Computed values

Crystal  Space group  Case  Functional  Remark  Result
Mg₃Ni₈Sn  Cm, #8  neutral nickel-site vacancy (site 3 of 4), 36 atoms/cell  r2SCAN  -  density of states within about 0.4 eV of the Fermi level 0.930 states/eV per atom
S₈Sc₆Zr  Fm-3m, #225  neutral zirconium antisite on the sulfur site (5-fold site), 30 atoms/cell  PBEsol  -  density of states within about 0.4 eV of the Fermi level 0.489 states/eV per atom
AlCa₂Cu₄Zn₃  P-4m2, #115  lead dopant on an aluminum site, on 1 of 4 sublattice sites  vdW-DF-cx  -  density of states within about 0.4 eV of the Fermi level 0.451 states/eV per atom
Ba₃MgSe₈Y₃  R-3m, #166  -  PBEsol  -  density of states within about 0.4 eV of the Fermi level 0.208 states/eV per atom
Ba2In5Ga3  P-4m2  neutral Ga interstitial, 30-atom cell  HISS  -  density of states within about 0.4 eV of the Fermi level 0.238 states/eV per atom
Hf₅In₃  Cmmm, #65  neutral indium-site vacancy (next to 8 Hf and 4 In), 32 atoms/cell  HISS  -  density of states within about 0.4 eV of the Fermi level 0.581 states/eV per atom
delta-AuSn  P63/mmc  Si substituting for Au, 1 in 16  SG4  -  density of states within about 0.4 eV of the Fermi level 0.368 states/eV per atom
Ag₂Fe₂O₅S₂Sr₃  I4/mmm, #139  neutral oxygen-site vacancy (site 2 of 2), 28 atoms/cell  WC  not the ground state  density of states within about 0.4 eV of the Fermi level 0.303 states/eV per atom; spin polarisation near the Fermi level -55.16 %; net spin moment of the cell 16.53 μB; largest spin moment on one atom 3.497 μB